Simulation summary

Q: What does optB86b-vdW give for MoWPt4Si6 (Pm) (remark: doubtful: it includes the strain energy of another functional's geometry)?
A: The E_f is -0.57 eV/atom.

Q: What does r2SCAN+D3(BJ) give for a freestanding sheet of Sn2Mo2S5Se3 (Cm) (2-layer) (remark: doubtful)?
A: The ionisation energy is 5.34 eV.

Task: estimate the HSE06 result for W16Ge4GaSi27 (I4mm).
Answer: average DOS within approximately ±0.4 eV of the Fermi level 0.121 states/eV per atom

Task: estimate the HSE06+D3 result for a freestanding sheet of Ti2PdS6 (P-1) (3-layer).
Answer: calculated direct band gap 1.318 eV

Task: estimate the r2SCAN+SOC result for Ti2Ta2Ge3Si5 (C2).
Answer: average DOS within approximately ±0.4 eV of the Fermi level 0.297 states/eV per atom

Q: What does LDA give for Y_Zn^{0} in YHf2Zn6 (P6/mmm) (27-atom supercell, referenced to the pure elements) (remark: doubtful: it includes the strain energy of another functional's geometry)?
A: The E_form is 1.67 eV.

Q: What does PBEsol give for Ti4Pd4Zn (I4/mmm)?
A: The lowest q = 0 optical phonon frequency ν_opt (minus sign if imaginary) is 86.89 cm-1.

Q: What does rVV10 give for a freestanding sheet of PuBr3-type neodymium bromide (2-layer) (remark: doubtful)?
A: The energy of cleavage is 0.31 J/m^2.

Task: estimate the SevenNet-0 (machine-learned potential) result for V_O^{0} (site 2 of 2) in SrCaTi2O6 (I-42m) (40-atom supercell, referenced to the pure elements).
Answer: E_form 4.98 eV

Q: What does vdW-DF give for NbW2S3TeSe2 (Cm)?
A: The average DOS within approximately ±0.4 eV of the Fermi level is 0.326 states/eV per atom.

Task: estimate the HISS result for the (110) surface of Ta5Fe (P4/mmm) (6.7 Å slab).
Answer: average DOS within approximately ±0.2 eV of the Fermi level 0.490 states/eV per atom, spin polarisation near the Fermi level -24.77 % and maximum site-projected spin moment 2.776 Bohr magnetons

Task: estimate the r2SCAN result for the (010) surface of BaAgF6 (C2/m) (3.8 Å slab).
Answer: nearest-neighbor distance averaged over all atoms 2.071 Å, film thickness (nucleus to nucleus) 2.623 Å and smallest interatomic separation 1.927 Å

Task: estimate the PBEsol result for a neutral In-on-Ga antisite in In4Ga2P3As3 (P-4m2) (24-atom cell, from the pure elements) (remark: doubtful).
Answer: E_form 0.24 eV

Task: estimate the r2SCAN+SOC result for Y2Ir3Ga (P63/mmc).
Answer: average DOS within approximately ±0.4 eV of the Fermi level 0.623 states/eV per atom

Q: What does r2SCAN+D3(BJ) give for Nb_V in Ag2VAsO6 (P-1) (1 out of 4)?
A: The calculated maximum gap around the Fermi energy is 1.660 eV and the calculated occupied-unoccupied gap is 1.660 eV.

Q: What does PBEsol give for B substituting for Ge in stannite Cu2ZnGeS4 (I-42m) (1 in 4)?
A: The ΔE_sub is 0.31 eV.

Q: What does SevenNet-0 (machine-learned potential) give for NiHfAs2 (Pnma)?
A: The Hill-averaged shear modulus G_H is 29.97 GPa, the polycrystalline Young's modulus (Hill) is 82.89 GPa, the Hill-averaged Poisson ratio is 0.383, the longitudinal sound speed in the polycrystalline material is 4.054 km s⁻¹, the polycrystalline transverse sound velocity is 1.766 km s⁻¹ and the θ_D^el is 232.2 K.

Q: What does r2SCAN give for P_Sb in half-Heusler ThRhSb (1 out of 8)?
A: The lattice constant a is 6.669 Å, the average bond length at the dopant site (4 nearest neighbors) is 2.868 Å and the relative variation of the volume per atom is -1.518 %.

Task: estimate the r2SCAN+rVV10 result for C substituting for N (site 1 of 4) in Sc6GaN7 (I4/mmm) (7.14% C).
Answer: calculated occupied-unoccupied gap 0.000 eV

Task: estimate the HSE06 result for zinc blende boron nitride.
Answer: calculated bandgap 5.82 eV
Experimentally, it has a band gap of 6.0 eV (cubic).

Q: What does r2SCAN+D3(BJ) give for the (101) surface of BaMgAsH (P4/nmm) (11.9 Å film) (remark: doubtful: it includes the strain energy of another functional's geometry)?
A: The surface energy is 0.85 J/m^2.

Task: estimate the mBEEF result for Bi substituting for Nb in NbRu2Al (Fm-3m) (1 in 8).
Answer: average DOS within approximately ±0.4 eV of the Fermi level 0.055 states/eV per atom

Task: estimate the HSE06 result for Ir substituting for Bi (6-fold site) in BiO2 (P-1) (1 in 12).
Answer: calculated occupied-unoccupied gap 0.920 eV, total spin magnetic moment of the cell 2 Bohr magnetons and maximum site-projected spin moment 1.200 Bohr magnetons

Q: What does r2SCAN give for Lu3TeSe2H3 (R32)?
A: The density ρ is 9.062 g/cc, the nearest-neighbor distance averaged over all atoms is 2.427 Å, the lattice constant a is 6.602 Å, the length of lattice vector c is 11.85 Å, the average distance from Te to its 12 nearest neighbors is 2.966 Å and the average distance from Se to its 12 nearest neighbors is 2.952 Å.